Calculated properties

Compound, System, Theory, Remark, BE(Ni 2p3/2) relative to the Fermi edge with single-line experimental calibration [eV]
"clean NiSi(010) (Pnma setting, b the shortest axis)", "surface Ni atom (bonded to 4 Si, and to 2 C of the adsorbate; 0.2 Å above the adsorbate-free surface's top heavy atom) beside intact adsorbed aniline, adsorbed at a surface density of 0.89 × 10¹⁴ per cm²", PBEsol ΔSCF on r²SCAN+rVV10 geometries, "its lab check passed, but had no case like this; the thin slab distorts; the surface is metastable, as it has a lower form; its calibration, in a metal, may not carry over", 853.13